According to r2SCAN+rVV10, hexagonal Se1 Te2 (P63/mmc, #194) has an EFG tensor eigenvalue Vzz for Te of 10.7 ×10²¹ V/m², an asymmetry parameter of the electric field gradient at Te of 0.00, an EFG tensor eigenvalue Vzz for Se of 11.7 ×10²¹ V/m² and an asymmetry parameter of the electric field gradient at Se of 0.00.

At the r2SCAN level, cubic Eu1 Sn3 (Pm-3m, #221) shows an EFG tensor eigenvalue Vzz for Sn of 14.9 ×10²¹ V/m² and an asymmetry parameter of the electric field gradient at Sn of 0.06.